DFT results

Within GFN1-xTB (tight binding), AlGaP2 [P-4m2] (+1% biaxial strain in the (001) plane) is found to have an energy relative to the unstrained cell of 1.395 meV/atom and a mean in-plane stress, positive in tension of 1.007 GPa.
Within r2SCAN, InPdAg2Au [R3m] (-1.2% biaxial strain in the (0001) plane) is found to have a lattice constant a of 2.992 Å, a lattice constant c of 34.33 Å, a density of 11.87 g/cm³, a mean distance to the nearest neighbour of 2.825 Å, a shortest distance from Au to its first shell of neighbours of 2.903 Å and a longest distance from Au to its first shell of neighbours of 2.992 Å.
Within PBEsol, Pb2SnSeTe2 [Cm] is found to have a volume of 30.9 Å³ per atom.
Measurements on SiO2 (phase not stated) find a band gap of 9.0 eV (300 K). coesite (silicon dioxide) [C2/c] was studied in HSE06@PBE, where its calculated band gap equals 7.48 eV.
Within LDA, a nanosheet of PtHfSe2Te2 (-1.5% biaxial strain in its plane) is found to have a mean distance to the nearest neighbour of 2.579 Å, a height between the outermost atoms of 3.505 Å, a shortest distance from Te to its first shell of neighbours of 2.641 Å and a longest distance from Te to its first shell of neighbours of 2.896 Å.
GeSiN2O [Cc] was studied in PBEsol, where its shortest distance from Si to its first shell of neighbours equals 1.632 Å and its longest distance from Si to its first shell of neighbours equals 1.736 Å.
Within LDA, GaAl2ScO6 [R3] (+3.38% shear strain between [1-100] and [0001]) is found to have a calculated band gap of 4.32 eV.
Within PBEsol, Mg3S2Se [P31m] is found to have a mean electron mass of 0.23 electron masses.
Within PBE, a nanosheet of Ti2Cl3Br3 is found to have a lattice constant a of 6.350 Å, a mean distance to the nearest neighbour of 2.491 Å and a height between the outermost atoms of 2.901 Å.
bismuth oxysulphide [I4/mmm] was studied in PW91, where its elastic constant C11 equals 150.5 GPa, its elastic constant C12 equals 66.91 GPa, its elastic constant C13 equals 38.44 GPa, its elastic constant C33 equals 130.4 GPa and its elastic constant C44 equals -4.18 GPa.
Within r2SCAN+rVV10, CoRh [P-6m2] is found to have a volume of 12.4 Å³ per atom.
KBiNb2O6 [Fm-3m] was studied in r2SCAN, where its density of states within about 0.2 eV of the Fermi level equals 0.367 states/eV per atom.